DFT results

Formula & System & Theory & Remark & Result \\
\hline
N-doped Rh(111)/bcc Ta(110) coincidence interface & solute coverage 1 atom per 0.75 nm², 6:5 coincidence cell, 19.5° rotation, Ta strained -0.4% and -2.4% & r²SCAN & not checked against measurements; an idealized interface, with no sites tried inside the Ta; the host has moments that may be an artifact; the conductor would break within itself first & free-surface segregation energy from an interstitial site in bulk Rh (negative if bound) (solute on the Ta fracture surface) -4.88 eV \\
B-doped Σ3 (111)[1-10] symmetric tilt grain boundary of fcc Rh & solute coverage of one atom per 0.75 nm² & r²SCAN & not checked against measurements; the host has moments that may be an artifact & free-surface segregation energy from an interstitial site in bulk Rh (negative if bound) (solute at its most stable site on either fracture surface) -0.32 eV \\
N at the coincidence interface of Rh(111) with N-terminated wurtzite AlN(000-1) & 1 solute per 0.75 nm², 4:3 surface unit cell match, twist angle 30°, AlN strain -0.1% and -0.1% & r²SCAN & not checked against measurements; an idealized interface, with no sites tried inside the AlN; includes a transfer of charge that parted faces wouldn't have & free-surface segregation energy from an interstitial site in bulk Rh (negative if bound) (solute on the AlN fracture surface) -1.62 eV \\
C dopant at the coincidence-site-lattice interface between Rh(111) and two stacked graphene sheets & solute coverage of one atom per 0.81 nm², surface unit cells matched 13:16, relative rotation 13.9°, -1.6% and -1.6% strain on graphene & r²SCAN+rVV10 & not checked against measurements; an idealized interface, with no sites tried inside the graphene; the host has moments that may be an artifact; may not be fully relaxed & free-surface segregation energy from an interstitial site in bulk Rh (negative if bound) (solute on the graphene fracture surface) 5.41 eV \\
O at the coincidence interface of Rh(111) with TiN(001) & one solute atom per 1.00 nm², matched at 16:11 surface cells, rotated by 4.3°, TiN strained by 2.4% and -0.8% & r²SCAN & not checked against measurements; an idealized interface, with no sites tried inside the TiN; the host has moments that may be an artifact & free-surface segregation energy from an interstitial site in bulk Rh (negative if bound) (solute on the TiN fracture surface) -4.16 eV \\